Calculated properties

1. SnGeSe₂ (Pmn2₁), (010) plane strained biaxially by -2.25%: rev-vdW-DF2 mean atomic volume 24.5 Å^3/atom
2. Nb₄TaC₅ (R3̄m): PET-OMAD-S (machine-learned potential) mean atomic volume 11.0 Å^3/atom